formula  case  theory  remark  result
CHCHC* → C2H2* + C* on Rh(100)  -  r2SCAN+rVV10//rev-vdW-DF2  the same calculation in rev-vdW-DF2 missed its lab check  forward barrier E_a,fwd, referenced to the adsorbed reactant 0.26 eV
the reaction Ru(Me-amd)2(CO)2* → Ru(Me-amd)(CO)2* + Me-amd* on Ru(10-15) precovered with 5.9 Al per nm²  1.69 nm² cell, Me-amd: N,N'-dimethylacetamidinate  r2SCAN+rVV10//rev-vdW-DF2  the same calculation in rev-vdW-DF2 missed its lab check on clean surfaces' barriers; DFT didn't follow the whole path  forward barrier E_a,fwd, referenced to the adsorbed reactant 0.06 eV; apparent activation barrier, referenced to the gas-phase reactant -4.65 eV